Calculated properties

Task: estimate the DFT-HSE06 result for Ba₂PmPaS₆ (space group P2₁/c) (remark: 4f levels left out).
Answer: theoretical bandgap 3.16 eV

Q: What does r2SCAN+U shifted to the HSE06 gap give for CuCoCrO₄ (space group P4₁22)?
A: The refractive index extrapolated to infinite wavelength is 2.76, the ε_∞ is 7.62, the index of refraction n for 589 nm light is 3.33, the birefringence in the long-wavelength limit is 0.130, the optical birefringence at 589 nm is 0.866 and the direct absorption edge (α = 1 μm⁻¹) is 1.31 eV.

Q: What does DFT-r2SCAN give for Na3LiBe2F8 (space group P21/c)?
A: The average Bader volume of Na is 8.2 Å³, the average Bader volume of Li is 2.9 Å³, the average Bader volume of Be is 1.3 Å³ and the average Bader volume of F is 15.2 Å³.

Q: What does DFT-r2SCAN give for Hf₂ZnSb₃ (space group P-4m2)?
A: The Im ε_inter at ħω = 0.5 eV is 38, the Im ε_inter at ħω = 0.75 eV is 36, the Im ε_inter at ħω = 1 eV is 26, the Im ε_inter at ħω = 1.25 eV is 21, the Im ε_inter at ħω = 1.5 eV is 13 and the Im ε_inter at ħω = 2 eV is 16.

Q: What does r2SCAN+U give for CuMnPu₂O₈ (space group Cmmm)?
A: The opposite-spin valence band edge below the VBM is 0.46 eV and the width of the fully spin-polarized energy window above the CBM is 1.76 eV.

Task: estimate the DFT-r2SCAN result for TaVRu (space group P4/nmm).
Answer: local magnetic moment on V 0.36 Bohr magnetons and local magnetic moment on Ru -0.04 Bohr magnetons

Q: What does DFT-r2SCAN give for Co₃Al₃Si₄ (space group Im-3m)?
A: The DOS(E_F) is 0.27 per eV per atom.

Task: estimate the DFT-r2SCAN result for Y₅RhPt₂ (space group Pbam).
Answer: unscreened free-carrier plasma energy ħω_p 2.46 eV, smallest principal value of unscreened ħω_p 2.16 eV, energy of the lowest-lying plasmon 11.94 eV, plasmonic figure of merit −ε′/ε″ at 633 nm 0.25, solar absorptance α_s (opaque) 44 % and visible light transmission (VLT) through a 10 nm film 35 %